First-principles data

We ran rev-vdW-DF2 on the reaction SiF4* → SiF3* + F* on Si-terminated PtSi(011) (axes b < a < c) (remark: not checked against measurements) and found that its reaction energy (each species adsorbed separately) is -1.10 eV. When Ru on C's site in MoC (space group P-6m2) is calculated with optB86b-vdW on r²SCAN geometries (remark: not checked against measurements; may not be converged with the cell's size), the solution energy (against bulk Ru and diamond) is 6.91 eV. We ran r²SCAN+rVV10 on the etch step (*O)3Si(NH2) + HCl(g) → (*O)3SiCl + NH3(g) (HCl replacing NH2) on low-cristobalite SiO<sub>2</sub>(101) carrying 4.9 single silanol (≡Si–OH) sites per nm² (in-plane cell area of 1.63 nm²) and found that its zero-point correction to the reaction energy (from the separated reactants to the separated products) is 0.06 eV. We ran RPBE on rescaled rev-vdW-DF2 geometries on Mo in place of one Ru atom in the top plane of the Ru(0001) surface (remark: the same calculation in rev-vdW-DF2 missed its lab check on pure metals) and found that its substitution energy (Mo taken from solid Mo, Ru returned to solid Ru) is -0.25 eV and its segregation energy (from the like site 4.2 Å deep, negative if this site is favored) is -0.04 eV. When an isolated slab with 8 metal-atom layers built from bulk P21/c ZrO<sub>2</sub> in the (110) orientation (surface loading of 1 HCl for every 39 Å² of each face) is calculated with r²SCAN+rVV10 (remark: not checked against measurements), the mean bond length of Cl bound to 1 cation (at the surface) is 2.46 Å, the mean Bader charge of Cl bound to 1 cation (at the surface) is -0.69 e, the mean bond length of O bound to 3 cations (at the surface) is 2.10 Å, the mean Bader charge of O bound to 3 cations (at the surface) is -1.30 e, the mean bond length of OH bound to 2 cations (at the surface) is 2.16 Å and the mean Bader charge of OH bound to 2 cations (at the surface) is -0.69 e. We ran LAK on F on O's site in a stack of orthorhombic Hf0.5Zr0.5O2 between W(001) electrodes with 6.0 more O per nm² (2.4 angstrom from the electrode's outer atomic plane at interface no. 1, bonding partners 1 W and 2 Zr, 7.5×10¹³ per square centimetre) (remark: one site in one model; only its sign was checked against measurements) and found that its shift of the electron barrier (positive if the effective work function rises) is -0.08 eV. When the S<sub>Si</sub>–Cl<sub>i</sub> complex in Si (elemental silicon) (μ<sub>tot</sub>(q = +1) = 0 μB, μ<sub>tot</sub>(q = 0) = 1 μB) is calculated with HISS + one-dimensional multiphonon theory with HSE06 coupling (remark: it has rearranged away from the named sites; one vibration describes it poorly; from an extrapolated curve; such values missed their lab check badly, and real capture can be far faster), the direct multiphonon capture cross-section at 300 K (electron capture at charge +1) is 9e-14 cm². We ran r²SCAN-D4//PBE0-D3(BJ) on the gas-phase reaction [InH2(NEtMe)]2 → 2 InH2(NEtMe) (remark: not checked against measurements) and found that its dissociation enthalpy at 298 K is 194.5 kJ/mol.